Simulation summary

transition-state theory on rev-vdW-DF2//r²SCAN+rVV10 gives the reaction NMe3 → C3H8N* + H* (by C-H scission; NMe3 = trimethylamine) on W (110), bare (in-plane cell area 1.13 nm², pressure of the gas 10 Pa) (remark: this method missed its lab check on sticking probabilities) a log10 of the net turnover frequency in s⁻¹ at 150 °C, neglecting competing reactions of 4.5, a log10 of the net turnover frequency in s⁻¹ at 250 °C, neglecting competing reactions of 4.5, a log10 of the net turnover frequency in s⁻¹ at 350 °C, neglecting competing reactions of 4.4 and a log10 of the net turnover frequency in s⁻¹ at 450 °C, neglecting competing reactions of 4.3. transition-state theory on rev-vdW-DF2//r²SCAN+rVV10 predicts that the reaction O-H* + Ru(dmbd)(CO)3 → O-Ru(CO)3(dmbd·H)* (Ru(dmbd)(CO)3 = tricarbonyl(2,3-dimethylbutadiene)ruthenium) on SiOCH, modeled as methylated amorphous SiO2 with 2.8 Si-CH3 and 1.4 OH per nm² (in-plane cell area 1.45 nm², pressure of the gas 10 Pa) (remark: this method missed its lab check on sticking probabilities; a lower path may exist; one patch of a glass that a learned potential made; the product can fall back, so it assumes a further step that takes 1 s; the slab may have a lower form) has a log10 of the net turnover frequency in s⁻¹ at 150 °C, neglecting competing reactions of -10.1, a log10 of the net turnover frequency in s⁻¹ at 250 °C, neglecting competing reactions of -10.9, a log10 of the net turnover frequency in s⁻¹ at 350 °C, neglecting competing reactions of -11.6 and a log10 of the net turnover frequency in s⁻¹ at 450 °C, neglecting competing reactions of -12.0. transition-state theory on r²SCAN+rVV10 predicts that the reaction O-H* + SiH3Cl → O-SiH3* + HCl on non-crystalline Al2O3 with 7.2 surface OH groups per square nanometer (in-plane cell area 1.11 nm², pressure of the gas 10 Pa) (remark: this method missed its lab check on sticking probabilities; a higher saddle may lie on the way; includes a surface proton's move; one patch of a glass that a learned potential made; other bonds change too; the saddle may be that of another motion; the slab has a lower form) has a log10 of the net turnover frequency in s⁻¹ at 150 °C, neglecting competing reactions of 3.3, a log10 of the net turnover frequency in s⁻¹ at 250 °C, neglecting competing reactions of 2.6, a log10 of the net turnover frequency in s⁻¹ at 350 °C, neglecting competing reactions of 2.2 and a log10 of the net turnover frequency in s⁻¹ at 450 °C, neglecting competing reactions of 1.9. transition-state theory on optB88-vdW//r²SCAN+rVV10 gives the reaction N-H* + Si2Cl6 → N-Si(SiCl3)Cl2* + HCl on amorphous Si3N4 with 4.3 NH2 and 4.3 NH per nm² (1.16 nm² cell, gas at 10 Pa) (remark: r2SCAN+rVV10 missed its lab check on sticking probabilities; includes a surface proton's move; its edge-sharing tetrahedra may be unusually reactive; one patch of a glass that a learned potential made; the adsorbed by-product has given its proton to another atom; the slab has a lower form) a log10 of the net turnover frequency in s⁻¹ at 150 °C, neglecting competing reactions of 4.0, a log10 of the net turnover frequency in s⁻¹ at 250 °C, neglecting competing reactions of 3.2, a log10 of the net turnover frequency in s⁻¹ at 350 °C, neglecting competing reactions of 2.3 and a log10 of the net turnover frequency in s⁻¹ at 450 °C, neglecting competing reactions of 1.7. transition-state theory on r²SCAN+rVV10 gives the reaction Zr(NMe2)4 → C8H23N4Zr* + H* (by C-H scission; Zr(NMe2)4 = tetrakis(dimethylamido)zirconium) at a full inhibitor layer of acetic acid (bound by AcOH → C2H3O2* + ½ H2; 6.7 per nm²) on Cu (111), bare (in-plane cell area 1.48 nm², pressure of the gas 10 Pa) (remark: not checked against measurements; an unconfirmed saddle; assumes that the H is carried off; the inhibitors move aside, over an unknown barrier; with estimated vibrations) a log10 of the net turnover frequency in s⁻¹ at 150 °C, neglecting competing reactions of -8.5, a log10 of the net turnover frequency in s⁻¹ at 250 °C, neglecting competing reactions of -7.7 and a log10 of the net turnover frequency in s⁻¹ at 350 °C, neglecting competing reactions of -7.2. transition-state theory on rev-vdW-DF2//r²SCAN+rVV10 gives the reaction C2H5S* + H2O → EtSH + OH* at a full inhibitor layer of ethanethiol (bound by EtSH → C2H5S* + ½ H2; 6.3 per nm²) on Ru (0001), bare (in-plane cell area 1.57 nm², pressure of the gas 10 Pa) (remark: r2SCAN+rVV10 missed its lab check on layers' densities and losses; no saddle was found; the loss may only thin the layer) a log10 of the net turnover frequency in s⁻¹ at 150 °C, neglecting competing reactions of -8.9, a log10 of the net turnover frequency in s⁻¹ at 250 °C, neglecting competing reactions of -7.0, a log10 of the net turnover frequency in s⁻¹ at 350 °C, neglecting competing reactions of -5.6 and a log10 of the net turnover frequency in s⁻¹ at 450 °C, neglecting competing reactions of -4.6. transition-state theory on r²SCAN+rVV10 predicts that the reaction O-H* + Hf(OtBu)4 → O-Hf(OtBu)3* + tBuOH (Hf(OtBu)4 = tetrakis(tert-butoxo)hafnium) at a full inhibitor layer of aniline (bound by aniline + OH* → C6H6N* + H2O; 4.2 per nm²), less one molecule per cell, on non-crystalline HfO2 with 6.7 surface OH groups per square nanometer (in-plane cell area 1.19 nm², pressure of the gas 10 Pa) (remark: not checked against measurements; a surface atom is drawn up, over an unknown barrier; an unconfirmed saddle; crowded by its periodic images; one patch of a glass that a learned potential made; with estimated vibrations) has a log10 of the net turnover frequency in s⁻¹ at 150 °C, neglecting competing reactions of -11.4, a log10 of the net turnover frequency in s⁻¹ at 250 °C, neglecting competing reactions of -10.3 and a log10 of the net turnover frequency in s⁻¹ at 350 °C, neglecting competing reactions of -9.6. transition-state theory on HSE06-D3(BJ)//r²SCAN+rVV10 predicts that the reaction [C4H9S]* + Ru(EtCp)2 → EtCp* + [C4H9S]Ru(EtCp) (Ru(EtCp)2 = bis(ethylcyclopentadienyl)ruthenium) at a full inhibitor layer of butanethiol (bound by BuSH + OH* → C4H9S* + H2O; 5.6 per nm²) on Cu native-oxide surrogate, Cu2O(100) with 5.6 bridging OH per square nanometer (in-plane cell area 1.43 nm², pressure of the gas 10 Pa) (remark: not checked against measurements; a surface atom is drawn up, over an unknown barrier; an inhibitor lifts off the surface, over an unknown barrier; crowded by its periodic images; from a constrained structure, not a true saddle; the final products' energy is unknown; with estimated vibrations) has a log10 of the net turnover frequency in s⁻¹ at 150 °C, neglecting competing reactions of -75.5, a log10 of the net turnover frequency in s⁻¹ at 250 °C, neglecting competing reactions of -61.2 and a log10 of the net turnover frequency in s⁻¹ at 350 °C, neglecting competing reactions of -51.4. transition-state theory on optB88-vdW//r²SCAN+rVV10 predicts that the reaction MoCl5 → MoCl4* + Cl* at a full inhibitor layer of butanoic acid (bound by nPrCOOH → C4H7O* + O* + ½ H2; 3.9 per nm²) on Mo (110), bare (in-plane cell area 1.54 nm², pressure of the gas 10 Pa) (remark: not checked against measurements; from a constrained structure, not a true saddle; other bonds change too; the adsorbed precursor is ionized, so this holds only at about one per cell; the inhibitors move aside, over an unknown barrier; the product can fall back, so it assumes a further step that takes 1 s; the top may be a constrained point on the way into the layer; with estimated vibrations) has a log10 of the net turnover frequency in s⁻¹ at 250 °C, neglecting competing reactions of -2.7, a log10 of the net turnover frequency in s⁻¹ at 400 °C, neglecting competing reactions of -5.3 and a log10 of the net turnover frequency in s⁻¹ at 550 °C, neglecting competing reactions of -6.9. transition-state theory on optB88-vdW//r²SCAN+rVV10 predicts that the reaction Mo(cht)(CO)3 → C10H7MoO3* + H* (by C-H scission, with the H going to the surface's N; Mo(cht)(CO)3 = tricarbonyl(cycloheptatriene)molybdenum) on TiN (100), bare (in-plane cell area 1.16 nm², pressure of the gas 10 Pa) (remark: r2SCAN+rVV10 missed its lab check on sticking probabilities; the adsorbed molecule has a nearly broken bond; the product can fall back, so it assumes a further step that takes 1 s; with estimated vibrations) has a log10 of the net turnover frequency in s⁻¹ at 150 °C, neglecting competing reactions of -18.2, a log10 of the net turnover frequency in s⁻¹ at 250 °C, neglecting competing reactions of -14.7, a log10 of the net turnover frequency in s⁻¹ at 350 °C, neglecting competing reactions of -12.3 and a log10 of the net turnover frequency in s⁻¹ at 450 °C, neglecting competing reactions of -11.5. transition-state theory on optB88-vdW//r²SCAN+rVV10 gives the reaction Ru(tmm)(CO)3 → Ru(tmm)(CO)2* + CO (Ru(tmm)(CO)3 = tricarbonyl(trimethylenemethane)ruthenium) at a full inhibitor layer of bis(dimethylamino)dimethylsilane (bound by SiMe2(NMe2)2 + H* → SiC4H12N* + C2H7N; 2.0 per nm²), less one molecule per cell, on non-crystalline TiO2 with 4.1 surface OH groups per square nanometer (in-plane cell area 1.46 nm², pressure of the gas 10 Pa) (remark: not checked against measurements; one patch of a glass that a learned potential made; with estimated vibrations) a log10 of the net turnover frequency in s⁻¹ at 150 °C, neglecting competing reactions of -9.8, a log10 of the net turnover frequency in s⁻¹ at 250 °C, neglecting competing reactions of -8.1 and a log10 of the net turnover frequency in s⁻¹ at 350 °C, neglecting competing reactions of -6.9.